Calculated properties

- Cu(100) + 23.7 H/nm² (adsorbed on the bare surface), removal of one surface atom as Cu(g), simulation cell with a 1.01 nm² cross-section parallel to the surface: RPBE//r²SCAN+rVV10 (remark: not checked against measurements; a rebuilt layer, which a real surface needn't reach; an upper bound) energy required for removal at the least strongly held site found, any ligands being taken from the surface 3.12 eV
- fluorinated α-Al2O3 (0001) surface, bridging F density 15.3 nm⁻², following replacement of 2.2 O nm⁻² at 2 F per O, removal of one surface atom as AlF3(g), simulation cell with a 1.37 nm² cross-section parallel to the surface: RPBE//r²SCAN+rVV10 (remark: not checked against measurements; a rebuilt layer, which a real surface needn't reach; an upper bound) energy required for removal at the least strongly held site found, any ligands being taken from the surface 1.85 eV
- rearranged form of α-cristobalite SiO2(101) with NH2, after replacing 4.9 NH2 per nm² by Cl, removal of one surface atom as SiCl4(g), 1.63 nm² cell: r²SCAN+rVV10 (remark: not checked against measurements; an upper bound; the surface is metastable, as it has a lower form) energy required for removal at the least strongly held site found, any ligands being taken from the surface 13.31 eV
- initially bare rutile TiO2(110), after replacing 5.2 O per nm² by 2 Br each, removal of one surface atom as TiBr4(g), 1.15 nm² cell: HSE06//r²SCAN+rVV10 (remark: not checked against measurements; a rebuilt layer, which a real surface needn't reach; an upper bound; sensitive to the slab's thickness) energy required for removal at the least strongly held site found, any ligands being taken from the surface 0.41 eV
- initially bare Ru(0001), after adsorbing 4.0 S per nm², removal of one surface atom as Ru(g), 0.76 nm² cell: rev-vdW-DF2//r²SCAN+rVV10 (remark: not checked against measurements; an upper bound) energy required for removal at the least strongly held site found, any ligands being taken from the surface 9.17 eV
- Al(110) + 8.9 H/nm² (adsorbed on the bare surface), removal of one surface atom as AlH(g), simulation cell with a 0.90 nm² cross-section parallel to the surface: r²SCAN+rVV10 (remark: not checked against measurements; a rebuilt layer, which a real surface needn't reach; an upper bound) energy required for removal at the least strongly held site found, any ligands being taken from the surface 3.20 eV
- initially clean InP(110) after adsorption of 10.9 Cl atoms per nm², removal of one surface atom as PCl3(g), simulation cell with a 1.47 nm² cross-section parallel to the surface: HSE06//r²SCAN+rVV10 (remark: not checked against measurements; a rebuilt layer, which a real surface needn't reach; an upper bound) energy required for removal at the least strongly held site found, any ligands being taken from the surface 1.65 eV
- (100)-(2×1) Si0.5Ge0.5 with a single H on each dimer atom, after trading 6.5 H per nm² for Br, removal of one surface atom as SiBr4(g), simulation cell with a 1.23 nm² cross-section parallel to the surface: r²SCAN+rVV10 (remark: not checked against measurements; an upper bound; one random arrangement of the alloy) energy required for removal at the least strongly held site found, any ligands being taken from the surface 4.16 eV
- Mo(110) + 10.7 F/nm² (adsorbed on the bare surface), removal of one surface atom as MoF4(g), simulation cell with a 0.84 nm² cross-section parallel to the surface: r²SCAN+rVV10 (remark: not checked against measurements; an upper bound) energy required for removal at the least strongly held site found, any ligands being taken from the surface 6.54 eV
- rearranged bare monoclinic HfO2(001) after adsorption of 5.7 HBr/nm², removal of one surface atom as H2O(g), simulation cell with a 1.05 nm² cross-section parallel to the surface: r²SCAN+rVV10 (remark: not checked against measurements; a rebuilt layer, which a real surface needn't reach; an upper bound) energy required for removal at the least strongly held site found, any ligands being taken from the surface 1.19 eV
- initially bare Pt(110), after adsorbing 6.9 Cl per nm², removal of one surface atom as PtCl2(g), 0.87 nm² cell: r²SCAN+rVV10 (remark: not checked against measurements; an upper bound; its electronic state is in doubt) energy required for removal at the least strongly held site found, any ligands being taken from the surface 4.11 eV
- initially clean TiN(100) after adsorption of 5.6 H atoms per nm², removal of one surface atom as NH3(g), simulation cell with a 0.71 nm² cross-section parallel to the surface: r²SCAN+rVV10 (remark: not checked against measurements; a rebuilt layer, which a real surface needn't reach; an upper bound) energy required for removal at the least strongly held site found, any ligands being taken from the surface 1.10 eV
- AlN(10-10), with one OH on each top Al and one H on each top N, after adsorbing 1.1 HCl per nm², removal of one surface atom as NH3(g), simulation cell with a 0.93 nm² cross-section parallel to the surface: RPBE//r²SCAN+rVV10 (remark: not checked against measurements; an upper bound; the starting surface has a lower form) energy required for removal at the least strongly held site found, any ligands being taken from the surface -0.83 eV
- initially bare Ge(100), with buckled dimers (p(2×2)), after adsorbing 7.8 H per nm², removal of one surface atom as GeH4(g), 1.28 nm² cell: HSE06//r²SCAN+rVV10 (remark: not checked against measurements; a rebuilt layer, which a real surface needn't reach; an upper bound) energy required for removal at the least strongly held site found, any ligands being taken from the surface 3.53 eV
- initially bare Si(111), with adatoms and rest atoms (2×2), after adsorbing 11.7 H per nm², removal of one surface atom as SiH2(g), 1.53 nm² cell: rev-vdW-DF2//r²SCAN+rVV10 (remark: not checked against measurements; a rebuilt layer, which a real surface needn't reach; an upper bound) energy required for removal at the least strongly held site found, any ligands being taken from the surface 2.78 eV
- initially clean wurtzite ZnO(10-10) surface after adsorption of 8.9 H atoms per nm², removal of one surface atom as H2O(g), simulation cell with a 1.34 nm² cross-section parallel to the surface: r²SCAN+rVV10 (remark: not checked against measurements; an upper bound) energy required for removal at the least strongly held site found, any ligands being taken from the surface 1.86 eV
- MoS2 monolayer with an F adatom density of 1.4 nm⁻², removal of one surface atom as SF2(g), simulation cell with a 1.40 nm² cross-section parallel to the surface: HSE06//r²SCAN+rVV10 (remark: not checked against measurements; an upper bound) energy required for removal at the least strongly held site found, any ligands being taken from the surface 1.32 eV
- Ni(110) + 8.8 H/nm² (adsorbed on the bare surface), removal of one surface atom as Ni(g), simulation cell with a 0.68 nm² cross-section parallel to the surface: RPBE//r²SCAN+rVV10 (remark: not checked against measurements; an upper bound; its electronic state is in doubt) energy required for removal at the least strongly held site found, any ligands being taken from the surface 4.30 eV
- OH-terminated a-InGaZnO4 (rearranged) after substitution of Br for 1.7 OH per nm², removal of one surface atom as ZnBr2(g), simulation cell with a 1.16 nm² cross-section parallel to the surface: r²SCAN+rVV10 (remark: not checked against measurements; an upper bound; one patch of a glass that a learned potential made) energy required for removal at the least strongly held site found, any ligands being taken from the surface 4.68 eV
- rearranged form of amorphous Si3N4 with F and NH, after replacing 3.4 N per nm² by 3 F each, removal of one surface atom as SiF4(g), simulation cell with a 1.16 nm² cross-section parallel to the surface: HSE06//r²SCAN+rVV10 (remark: not checked against measurements; a rebuilt layer, which a real surface needn't reach; an upper bound; one patch of a glass that a learned potential made) energy required for removal at the least strongly held site found, any ligands being taken from the surface 3.27 eV
- initially unpassivated, dimerized diamond (100) in the symmetric (2×1) structure, after adsorbing 11.9 hydrogen atoms per nm², removal of one surface atom as CH(g), simulation cell with a 1.01 nm² cross-section parallel to the surface: rev-vdW-DF2//r²SCAN+rVV10 (remark: not checked against measurements; an upper bound; r2SCAN+rVV10's magnetism here may be an artefact) energy required for removal at the least strongly held site found, any ligands being taken from the surface 10.73 eV
- initially clean NiAl(110) after adsorption of 17.3 O atoms per nm², removal of one surface atom as AlO(g), simulation cell with a 0.92 nm² cross-section parallel to the surface: rev-vdW-DF2//r²SCAN+rVV10 (remark: not checked against measurements; a rebuilt layer, which a real surface needn't reach; an upper bound; its electronic state is in doubt; r2SCAN+rVV10's magnetism here may be an artefact) energy required for removal at the least strongly held site found, any ligands being taken from the surface 6.17 eV
- hydroxylated bixbyite In2O3(111), with 3.4 bridging OH per nm², after replacing 3.4 OH per nm² by F, removal of one surface atom as InF3(g), 1.78 nm² cell: RPBE//r²SCAN+rVV10 (remark: not checked against measurements; an upper bound) energy required for removal at the least strongly held site found, any ligands being taken from the surface 5.03 eV
- initially bare MgO(100), after replacing 2.8 O per nm² by 2 Cl each, removal of one surface atom as MgCl2(g), simulation cell with a 1.41 nm² cross-section parallel to the surface: HSE06//r²SCAN+rVV10 (remark: not checked against measurements; a rebuilt layer, which a real surface needn't reach; an upper bound) energy required for removal at the least strongly held site found, any ligands being taken from the surface 1.90 eV
- W(110) + 14.2 F/nm² (adsorbed on the bare surface), removal of one surface atom as WF4(g), simulation cell with a 0.85 nm² cross-section parallel to the surface: RPBE//r²SCAN+rVV10 (remark: not checked against measurements; an upper bound) energy required for removal at the least strongly held site found, any ligands being taken from the surface 2.81 eV
- Rh(100) + 20.9 O/nm² (adsorbed on the bare surface), removal of one surface atom as Rh(g), simulation cell with a 1.15 nm² cross-section parallel to the surface: r²SCAN+rVV10 (remark: not checked against measurements; a rebuilt layer, which a real surface needn't reach; an upper bound; its electronic state is in doubt; r2SCAN+rVV10's magnetism here may be an artefact; this coverage is unstable against its neighbours, or a lower structure was missed) energy required for removal at the least strongly held site found, any ligands being taken from the surface 6.62 eV
- clean Ir(111), removal of one surface atom as Ir(g), simulation cell with a 0.76 nm² cross-section parallel to the surface: r²SCAN+rVV10 (remark: not checked against measurements; an upper bound) energy required for removal at the least strongly held site found, any ligands being taken from the surface 9.39 eV
- initially clean RuAl(110) after adsorption of 12.0 O atoms per nm², removal of one surface atom as RuO4(g), simulation cell with a 1.00 nm² cross-section parallel to the surface: rev-vdW-DF2//r²SCAN+rVV10 (remark: not checked against measurements; a rebuilt layer, which a real surface needn't reach; an upper bound; r2SCAN+rVV10's magnetism here may be an artefact; this coverage is unstable against its neighbours, or a lower structure was missed) energy required for removal at the least strongly held site found, any ligands being taken from the surface 12.26 eV
- previously adsorbate-free (10-10) face of GaN loaded with 3.0 HF per square nanometer, removal of one surface atom as GaF3(g), simulation cell with a 0.99 nm² cross-section parallel to the surface: rev-vdW-DF2//r²SCAN+rVV10 (remark: not checked against measurements; an upper bound) energy required for removal at the least strongly held site found, any ligands being taken from the surface 6.31 eV